{"formula": "WTeO₆", "sg": "P2₁/c, monoclinic", "xc": "PBE0@PBE", "calculated band gap [eV]": 4.16}
{"formula": "WC-type MoN", "sg": "P-6m2", "case": "-1% uniaxial strain along [1-100]", "xc": "r²SCAN", "calculated band gap [eV]": 0.00, "lab value": "unstrained MoN (hexagonal, ordered, P63mc): band gap 0 eV (a metal, no gap)"}